Simulation summary

r2SCAN+D3(BJ) gives CSe2 (P42/mnm) (+2.25% shear strain between [110] and [001]) (remark: doubtful) a hole effective mass m$_h$* harmonically averaged over directions of 1.190 mₑ.
HSE06 predicts that BeMg$_3$N$_2$O (P4/mmm, tetragonal) (remark: doubtful) has a hole effective mass m$_h$* harmonically averaged over directions of 1.127 mₑ.
r2SCAN predicts that C$_3$H$_6$N$_6$O$_5$ (P2$_1$/c, monoclinic) (under 6 GPa) has a hole effective mass m$_h$* harmonically averaged over directions of 5.098 mₑ.
HLE16 gives CrF$_6$In (R$\bar{3}$, rhombohedral) (remark: doubtful) a hole effective mass m$_h$* harmonically averaged over directions of 6.795 mₑ.